Calculated properties

| formula | method | remark | result |
|---|---|---|---|
| film of F-43m CuBr(110) on P-4m2 Ga2AsP(100) [zincblende (110)] | r2SCAN+rVV10 | - | work of separation 1.14 J/m²; minimum atom–atom distance between film and substrate 2.17 Å; dipole-induced potential shift at the interface -0.0243 eV |
| film of Fm-3m TiN(100) on Fm-3m TaC(100) | r2SCAN+rVV10 | - | work of separation 1.12 J/m²; minimum atom–atom distance between film and substrate 2.25 Å; work function of TiN minus that of TaC -0.732 eV |
| film of Fm-3m NaCl(100) on P-3m1 Sm2O2Se(01-11), fit 2 | r2SCAN+rVV10 | - | work of separation 0.515 J/m²; minimum atom–atom distance between film and substrate 2.32 Å; dipole-induced potential shift at the interface -0.605 eV |
| film of F-43m AlSb(110) on R-3m RbSmS2(10-14) | r2SCAN+rVV10 | - | work of separation 0.506 J/m²; minimum atom–atom distance between film and substrate 2.35 Å; dipole-induced potential shift at the interface 1.58 eV |
| film of R-3m PdCoO2(0001) on P42/mnm Bi2MgO6(101) | r2SCAN+rVV10 | this method failed a lab check: work of separation | work of separation 3.60 J/m² |
| Fm-3m Pt(111) on Pm-3m ZrRu(100), fit 4 | r2SCAN+rVV10 | - | work of separation 5.51 J/m²; minimum atom–atom distance between film and substrate 2.60 Å; work function of Pt minus that of ZrRu 1.50 eV |
| film of P42/mnm GeO2(100) on P63/m Si3N4(10-10), fit 2 | r2SCAN+rVV10 | - | work of separation 1.08 J/m²; minimum atom–atom distance between film and substrate 1.76 Å; dipole-induced potential shift at the interface -1.65 eV |
| film of P63/mmc Ru(0001) on Cmme Pb2OClF(001) | r2SCAN+rVV10 | this method failed a lab check: work of separation | work of separation 0.991 J/m² |
| film of Pm-3m MgAu(110) on Fm-3m MgO(100), fit 2 | r2SCAN+rVV10 | this method failed a lab check: work of separation | work of separation 0.612 J/m² |
| film of P42/mnm ZnF2(100) on I41/amd ZrSiO4(110), fit 2 | r2SCAN+rVV10 | - | work of separation 1.94 J/m²; minimum atom–atom distance between film and substrate 1.96 Å; dipole-induced potential shift at the interface 0.0364 eV |
| film of Pa-3 MgTe2(100) on R-3m Bi2Se3(0001) | r2SCAN+rVV10 | - | work of separation 0.221 J/m²; minimum atom–atom distance between film and substrate 3.28 Å; dipole-induced potential shift at the interface -0.0551 eV |
| film of I41/amd GdVO4(110) on Fm-3m PbSe(100) | r2SCAN+rVV10 | - | work of separation 0.355 J/m²; minimum atom–atom distance between film and substrate 2.59 Å; dipole-induced potential shift at the interface 0.223 eV |
| film of Cmcm BaPd(010) on C2/m Ni3Sn4(001), fit 3 | r2SCAN+rVV10 | - | work of separation 1.22 J/m²; minimum atom–atom distance between film and substrate 2.66 Å; work function of BaPd minus that of Ni3Sn4 -2.26 eV |
| film of P-3m1 MgCl2(0001) on Fddd Sc2S3(001) | r2SCAN+rVV10 | - | work of separation 0.210 J/m²; minimum atom–atom distance between film and substrate 3.13 Å; dipole-induced potential shift at the interface -0.533 eV |
| Fm-3m KBr(100) on P-4m2 CdZnTe2(100) [zincblende (110)] | r2SCAN+rVV10 | - | work of separation 0.180 J/m²; minimum atom–atom distance between film and substrate 2.90 Å; dipole-induced potential shift at the interface -0.803 eV |
| film of Pa-3 PdSb2(100) on R-3m YOF(0001) | r2SCAN+rVV10 | this method failed a lab check: work of separation | work of separation 0.270 J/m² |
| film of R-3c AlF3(0001) on P21 Te2O5(001), fit 3 | r2SCAN+rVV10 | - | work of separation 1.21 J/m²; minimum atom–atom distance between film and substrate 1.81 Å; dipole-induced potential shift at the interface 3.10 eV |
| film of Fm-3m ThP(100) on I41/a BaWO4(001) | r2SCAN+rVV10 | this method failed a lab check: work of separation | work of separation 1.10 J/m² |
| film of Fm-3m NaBr(100) on Pm-3m Mg3NF3(100) | r2SCAN+rVV10 | - | work of separation 0.754 J/m²; minimum atom–atom distance between film and substrate 2.60 Å; dipole-induced potential shift at the interface 1.12 eV |
| film of F-43m ZnTe(111)B on P-3m1 SrMg2Bi2(0001), fit 2 | r2SCAN+rVV10 | - | work of separation 0.917 J/m²; minimum atom–atom distance between film and substrate 2.85 Å; dipole-induced potential shift at the interface 1.39 eV |
| film of Fm-3m KBr(110) on F-43m ZnSe(110) | r2SCAN+rVV10 | - | work of separation 0.238 J/m²; minimum atom–atom distance between film and substrate 2.51 Å; dipole-induced potential shift at the interface -0.958 eV |
| film of Fm-3m Ni(110) on F-43m AlSb(110) | r2SCAN+rVV10 | this method failed a lab check: work of separation | work of separation 3.06 J/m² |
| film of R-3m BaSiF6(10-10) on Fm-3m Cs2SnCl6(100), fit 2 | r2SCAN+rVV10 | - | work of separation 0.389 J/m²; minimum atom–atom distance between film and substrate 2.89 Å; dipole-induced potential shift at the interface 0.667 eV |
| film of F-43m ZnS(110) on C2/m As2Te3(100) | r2SCAN+rVV10 | - | work of separation 0.233 J/m²; minimum atom–atom distance between film and substrate 2.79 Å; dipole-induced potential shift at the interface 0.633 eV |
| film of Pm-3m AuZn(110) on P63/mmc LiO(11-20) | r2SCAN+rVV10 | this method failed a lab check: work of separation | work of separation 2.77 J/m² |
| film of Fm-3m K2SiF6(111) on P42/mnm SnO2(101) | r2SCAN+rVV10 | - | work of separation 0.368 J/m²; minimum atom–atom distance between film and substrate 2.80 Å; dipole-induced potential shift at the interface -0.404 eV |
| Fm-3m BaF2(111) on Pnma MoO3(100) | r2SCAN+rVV10 | - | work of separation 0.246 J/m²; minimum atom–atom distance between film and substrate 2.88 Å; dipole-induced potential shift at the interface -0.0823 eV |
| film of Fm-3m CsF(100) on P4/nmm BaZrN2(001) | r2SCAN+rVV10 | - | work of separation 0.780 J/m²; minimum atom–atom distance between film and substrate 2.69 Å; dipole-induced potential shift at the interface -0.610 eV |
| film of I41/amd ZrSiO4(100) on Pm-3m Na3OCl(110) | r2SCAN+rVV10 | - | work of separation 0.552 J/m²; minimum atom–atom distance between film and substrate 2.13 Å; dipole-induced potential shift at the interface 1.09 eV |
| film of Fm-3m KCl(110) on F-43m ScNiBi(110), fit 2 | r2SCAN+rVV10 | - | work of separation 0.843 J/m²; minimum atom–atom distance between film and substrate 2.55 Å; dipole-induced potential shift at the interface -2.60 eV |
| film of R32 Ni3Se2(10-11) on P42/mnm ZnSb2O6(100) | r2SCAN+rVV10 | this method failed a lab check: work of separation | work of separation 0.753 J/m² |
| film of 4H SiC(11-20) on Cmcm Ta3N5(110) | r2SCAN+rVV10 | - | work of separation 2.23 J/m²; minimum atom–atom distance between film and substrate 1.77 Å; dipole-induced potential shift at the interface 1.23 eV |